{"compound": "metal-insulator-metal stack (amorphous HfO2, TiN(111) electrodes, O excess of 5.2 atoms/nm²)", "system": "O atom (bonded to 2 Hf at 2.19 to 2.29 Å and 3 Ti at 2.21 to 2.38 Å; 1.4 Å outside the electrode's outer plane) in a stack", "method": "r2SCAN ΔSCF", "remark": "atoms' shifts narrowly missed their lab check; one small model of the interface; the stack has a lower, rebuilt form; the shift's zero is unsure by a few tenths of an eV", "O 1s BE shift (reference: mean peak position in amorphous HfO2, 3–5.5 Å from the metal) [eV]": -0.18}
{"compound": "monoclinic HfO2(-111) hydroxylated to 2.3 bridged and 2.3 terminal OH groups/nm²", "system": "O atom (bonded to C, and to 2 Hf of the surface) of intact adsorbed Cr(CO)6, coverage 0.76 per nm²", "method": "HSE06 ΔSCF on r2SCAN+rVV10 geometries", "remark": "not checked against measurements; a bond of the surface opens; less sure, as electrons probably drifted into a level that the hole pulls down", "O 1s core-electron binding energy shift (ΔCEBE) relative to O bound to C in an isolated Cr(CO)6 molecule [eV]": -3.15}
{"compound": "amorphous indium gallium zinc oxide with an atomic ratio of In:Ga:Zn = 2:3:1", "system": "O atom (neighbours Ga at 1.84 Å (which has 4 O), Ga at 1.91 Å (5 O), In at 2.37 Å (5 O), In at 2.39 Å (6 O); 3.91 Å from the defect) at an O vacancy holding one H (charge -1; as H on metal; the missing O was bonded to 2 In, 1 Ga and 1 Zn; nearest metals In at 1.7 Å, Zn at 2.2 Å, Ga at 2.3 Å, In at 3.1 Å and Ga at 3.4 Å)", "method": "HSE06 ΔSCF on r2SCAN geometries", "remark": "not checked against measurements; a learned potential made the glass; it may ionize in a larger cell; metals trap two of the electrons, and in HSE06 such forms are almost never as stable as charge +1; without the cell's charged background, about 0.2 eV higher per unit of positive charge", "O 1s core-level binding energy shift relative to the O average in the defect-free film [eV]": 0.36}
{"compound": "amorphous indium gallium zinc oxide with an atomic ratio of In:Ga:Zn = 1:1:4", "system": "O atom (of a hydroxyl; neighbours Zn at 1.97 Å (which has 4 O), Zn at 2.08 Å (5 O), Zn at 2.21 Å (5 O); H at 0.976 Å; 0.98 Å from the defect) at interstitial H (charge +1; as a hydroxyl; nearest metals Zn at 2.4 Å, Zn at 2.5 Å, Zn at 2.5 Å, Zn at 2.7 Å and In at 3.2 Å)", "method": "r2SCAN ΔSCF", "remark": "a learned potential made the glass; without the cell's charged background, about 0.2 eV higher per unit of positive charge", "O 1s core-level binding energy shift relative to the O average in the defect-free film [eV]": 1.69}
{"compound": "amorphous In-Ga-Zn oxide (In:Ga:Zn = 1:3:6)", "system": "O atom (of those within 4 Å) whose 1s level changes most at an O vacancy (charge +2)", "method": "LAK ΔSCF on r2SCAN geometries", "remark": "not checked against measurements; a learned potential made the glass; without the cell's charged background, about 0.2 eV higher per unit of positive charge; some sites aren't minima in HSE06; most sites include a lasting rearrangement of the glass", "average O 1s BE shift for the 6 sites with 1 Ga and 3 Zn nearest neighbors (vs. the O mean in the defect-free film) [eV]": 0.84, "O 1s BE shift vs. the defect-free film's O mean (average of the 4 sites with 1 In, 1 Ga, and 1 Zn nearest neighbors) [eV]": -0.06, "O 1s BE shift vs. the defect-free film's O mean (average of the 7 sites with 1 In, 1 Ga, and 2 Zn nearest neighbors) [eV]": 0.60, "average O 1s BE shift for the 3 sites with 1 In and 3 Zn nearest neighbors (vs. the O mean in the defect-free film) [eV]": 0.09, "site-averaged O 1s CLS in 4-fold zinc coordination (3 sites, site BE minus mean O BE in the defect-free film) [eV]": 0.41}
{"compound": "monoclinic HfO2(001)/amorphous SiO2 stack", "system": "O atom (bonded to 4 Hf at 2.13 to 2.37 Å; 2.1 Å from the defect's centre; 5.2 Å into the monoclinic HfO2 from the interface) at an O vacancy (charge +2; 5.9 Å into the monoclinic HfO2 from the interface) in a stack", "method": "HSE06 ΔSCF", "remark": "atoms' shifts narrowly missed their lab check; one small model of the interface", "O 1s chemical shift relative to the same atom in the absence of the defect [eV]": 0.84}
{"compound": "model 2 of an amorphous SiO2 film on amorphous InGaZnO4", "system": "O atom (bonded to 2 Ga at 1.90 to 1.94 Å, 1 In at 2.17 Å and 1 Zn at 2.28 Å; 2.9 Å from the defect's centre; 1.7 Å into the amorphous InGaZnO4 from the interface) at an O vacancy with added N (charge -1; 2.2 Å into the amorphous InGaZnO4 from the interface) in a stack", "method": "HSE06 ΔSCF", "remark": "atoms' shifts narrowly missed their lab check; one small model of the interface; includes a wider rearrangement of the stack", "O 1s chemical shift relative to the same atom in the absence of the defect [eV]": -0.69}
{"compound": "metal-insulator-metal stack (amorphous HfO2, TaN(001) electrodes, O excess of 4.8 atoms/nm²)", "system": "O atom (bonded to 1 Si at 1.64 Å and 2 Hf at 2.08 to 2.20 Å; bonded to the added Si; 4.3 Å into the amorphous HfO2 from the electrode's outer plane) at Si on Hf's site (3.0 Å into the amorphous HfO2 from the electrode's outer plane) in a stack", "method": "r2SCAN ΔSCF", "remark": "atoms' shifts narrowly missed their lab check; one small model of the interface; the stack has a lower, rebuilt form; includes a wider rearrangement of the stack; the shift's zero is unsure by a few tenths of an eV", "O 1s core-level shift relative to the mean binding energy 3 to 5.5 Å from the metal in defect-free amorphous HfO2 [eV]": 0.78}
{"compound": "amorphous indium gallium zinc oxide with an atomic ratio of In:Ga:Zn = 1:1:2", "system": "O atom (neighbours Ga at 1.98 Å (which has 4 O), In at 2.06 Å (6 O), In at 2.09 Å (5 O); 2.55 Å from the defect) at interstitial H (charge -1; as H on metal; nearest metals Zn at 1.6 Å, Ga at 1.7 Å, Ga at 3.5 Å, In at 3.5 Å and In at 3.6 Å)", "method": "HSE06 ΔSCF on r2SCAN geometries", "remark": "not checked against measurements; a learned potential made the glass; usually not the lowest form at this charge; without the cell's charged background, about 0.2 eV higher per unit of positive charge", "O 1s core-level binding energy shift relative to the O average in the defect-free film [eV]": -0.47}
{"compound": "clean (0001) surface of hexagonal La2O3", "system": "O atom (in C5H7O2; bonded to C, and to 2 La of the surface) of reacted acetylacetone (enol) (split into C5H7O2 (on La) and H (on O)), coverage 0.83 per nm²", "method": "HSE06 ΔSCF on r2SCAN+rVV10 geometries", "remark": "not checked against measurements; other products may be lower; a little less sure, as it converged slowly", "O 1s XPS chemical shift from O bound to C in gas-phase acetylacetone (Hacac) [eV]": -1.07}
{"compound": "amorphous In-Ga-Zn oxide (In:Ga:Zn = 1:4:1)", "system": "O atom (neighbours Ga at 1.85 Å (which has 4 O), Ga at 1.88 Å (4 O), Ga at 1.89 Å (4 O); 2.5 Å from the defect) at an O vacancy holding one H (charge +1; as H on metal; the missing O was bonded to 3 Ga; nearest metals Ga at 1.8 Å, Ga at 2.0 Å, Ga at 2.5 Å, Ga at 3.4 Å and In at 3.6 Å)", "method": "r2SCAN ΔSCF", "remark": "not checked against measurements; a learned potential made the glass; without the cell's charged background, about 0.2 eV higher per unit of positive charge", "O 1s core-level binding energy shift relative to the O average in the defect-free film [eV]": 1.03}
{"compound": "cubic Y2O3", "space_group": "Ia-3", "system": "Ca on Y's site next to interstitial H, charge 0, on the Y site with 6 O at 2.28 Å, atom: O with 1 H at 0.99 Å, 3 Y at 2.34 to 2.62 Å, 1 Ca at 2.45 Å and 1 O at 2.80 Å, 1.0 Å from the defect", "method": "PBEsol ΔSCF on r2SCAN geometries", "remark": "such values missed their lab check", "ΔE_B(O 1s) relative to the perfect crystal [eV]": 2.24}